Computed values

Calculations on CuInGa4Se8 in P-42m with HSE06 yield a theoretical smallest direct gap of 1.46 eV and a theoretical fundamental gap including spin–orbit effects of 1.39 eV.

Calculations on monoclinic Cs2Cu2PaSe4 in C2/m, No. 12 with HSE06 yield a theoretical smallest direct gap of 1.69 eV.

Calculations on trigonal CaErInCl6 in P-31c, No. 163 with HSE06 (remark: 4f levels left out) yield a theoretical smallest direct gap of 4.69 eV.

With r2SCAN, we obtain for monoclinic Li3Mg2SbO6 in C2/m, No. 12 a theoretical smallest direct gap of 4.79 eV and a theoretical fundamental gap including spin–orbit effects of 4.67 eV.

Calculations on trigonal cobalticyanic acid (CoC6N6H3) in P-31m, No. 162 with r2SCAN yield a theoretical smallest direct gap of 4.71 eV.

Calculations on monoclinic PbInS2Br in P21/m, No. 11 with HSE06 yield a theoretical smallest direct gap of 2.59 eV, a theoretical fundamental gap including spin–orbit effects of 2.22 eV and a theoretical lowest direct bandgap including spin-orbit interaction of 2.50 eV.

Calculations on monoclinic HgMn4Cl8 in C2/m, No. 12 with HSE06 yield a theoretical smallest direct gap of 3.06 eV and a theoretical fundamental gap including spin–orbit effects of 2.84 eV.

Calculations on C6H6BiCl4N3 in P-1 with HSE06 yield a theoretical smallest direct gap of 3.96 eV, a theoretical fundamental gap including spin–orbit effects of 3.77 eV and a theoretical lowest direct bandgap including spin-orbit interaction of 3.77 eV.